Formula, Symmetry, System, Method, Remark, Ionization potential (IP) [eV], observed
SrBi2O6, P-31m, "(0001) surface, ending in half a plane of Sr over 3 O, from the bulk band edges", r2SCAN meta-GGA, -, 5.74, -
hexagonal NbNaS2 (10-14) surface, P6_3/mmc, "outermost layer S, subsurface S and Na2Nb2, from the bulk band edges", HSE06 hybrid DFT, -, 3.77, -
tetragonal calcium carbide (CaC2), I4/mmm, "(110) face, outermost layer CaC2, subsurface CaC2, from the bulk band edges", r2SCAN meta-GGA, -, 5.19, -
moganite (silica), C2/c, "(001) face, outermost layer O, subsurface Si, from the bulk band edges", r2SCAN meta-GGA, -, 9.72, SiO2 (amorphous): ionisation energy 9.4 eV
hexagonal BaLiSb (0001) surface, P6_3/mmc, "outermost layer a half layer of Ba, subsurface LiSb, from the bulk band edges", HSE06 hybrid DFT, "The ionisation energy lies outside the usual range, so it may be wrong", 1.73, -
orthorhombic ordered Sc0.5Al0.5N (100) surface, Pmc2_1, "outermost layer AlN, subsurface ScN, from the bulk band edges", HSE06 hybrid DFT, -, 6.79, -
rhombohedral RuAgO3 (0001) surface, R-3, "outermost layer Ag, subsurface 3 O, from the bulk band edges", r2SCAN meta-GGA, -, 4.80, -
monoclinic ruthenium tetraphosphide (001) surface, -, "outermost layer a half layer of P, subsurface P, from the bulk band edges", HSE06 hybrid DFT, -, 5.64, -
Sr2GaTaO6, I4/m, "(001) surface, ending in GaTaO4 over Sr2O2, from the bulk band edges", HSE06 hybrid DFT, -, 7.12, -
RhAsS, Pca21, "(001) surface, ending in As over Rh, from the bulk band edges", r2SCAN meta-GGA, -, 5.85, -
topaz (Al2SiO4F2), -, "(010) face, outermost layer F, subsurface AlO, from the bulk band edges", HSE06 hybrid DFT, -, 10.96, -
SnSb2Te4, R-3m, "(10-14) surface, ending in Te over Sb, from the bulk band edges", HSE06 hybrid DFT, -, 4.63, -
monoclinic GaBeCuSe3 (010) surface, Cm, "outermost layer GaBeCuSe3, subsurface GaBeCuSe3, from the bulk band edges", r2SCAN meta-GGA, -, 4.84, -
Ba2GeSe2S2, P21/m, "(10-1) surface, ending in Ba over S, from the bulk band edges", HSE06 hybrid DFT, -, 4.43, -
monoclinic ZnSr2SbN (10-1) surface, P2_1/m, "outermost layer Sb, subsurface Sr, from the bulk band edges", HSE06 hybrid DFT, -, 3.69, -
hexagonal AgCuSr2As2 (10-12) surface, P-6m2, "outermost layer AgAs, subsurface 2 Sr, from the bulk band edges", HSE06 hybrid DFT, -, 3.09, -